| Compound | Space group | Functional | Remark | Directionally averaged hole effective mass (harmonic mean) [m_0] |
|---|---|---|---|---|
| ordered MoSe$_{1.4}$Te$_{0.6}$ | Cm, #8 | PBE+D3(BJ) | - | 1.056 |
| AlGa$_{2}$Y$_{2}$N$_{5}$ | Cm, #8 | PBE | - | 0.565 |
| SnGeSeTe | R3m, #160 | GLLB-SC | - | 0.101 |
| Ga2Al2Sb3As | Pm | LDA | doubtful: the gap is so narrow that the bands may be inverted | 0.092 |